DFT results

With DFT (PBEsol), we obtain for Ca2Y6SbSe7 [Fm-3m] (wavelength: 555, thickness: 200) a CIELAB b* of -11, a chroma in the L*a*b* color space of 11, a solar absorptance of a flat surface of 53 %, a visible light transmittance of a film 200 nm thick of 2 %, a width of the energy window where the principal components of Re ε differ in sign of 0.00 eV and a 555 nm reflectivity contrast between light polarizations of 0 points.
With DFT (PBEsol), we obtain for CdIn [Pm-3m] (wavelength: 633, thickness: 10) a CIELAB b* of 0.0, a chroma in the L*a*b* color space of 0.0, a solar absorptance of a flat surface of 7 %, a visible light transmittance of a film 10 nm thick of 20 %, a width of the energy window where the principal components of Re ε differ in sign of 0.00 eV and a 633 nm reflectivity contrast between light polarizations of 0 points.
With r2SCAN meta-GGA, we obtain for RhIr4 [R-3m] (wavelength: 633, thickness: 10) a CIELAB b* of -1, a chroma in the L*a*b* color space of 1, a solar absorptance of a flat surface of 19 %, a visible light transmittance of a film 10 nm thick of 9 %, a width of the energy window where the principal components of Re ε differ in sign of 0.00 eV and a 633 nm reflectivity contrast between light polarizations of 0 points.
With r2SCAN meta-GGA, we obtain for K6AlAs2 [Ibam] (wavelength: 555, thickness: 200) a CIELAB b* of 15, a chroma in the L*a*b* color space of 15, a solar absorptance of a flat surface of 72 %, a visible light transmittance of a film 200 nm thick of 2 %, a width of the energy window where the principal components of Re ε differ in sign of 0.41 eV and a 555 nm reflectivity contrast between light polarizations of 16 points.